Simulation summary

Task: estimate the scalar-relativistic ωB97M-V result for a single gas-phase pair of neutral Sb and Hf atoms (lowest electronic state found, classical scattering, repulsive part of the potential, vs. center-of-mass energy) (remark: not checked against measurements).
Answer: momentum-transfer cross section (at 100 eV) 5.65 Å², momentum-transfer cross section (at 300 eV) 3.61 Å², momentum-transfer cross section (at 1000 eV) 2.05 Å² and momentum-transfer cross section (at 3000 eV) 1.16 Å²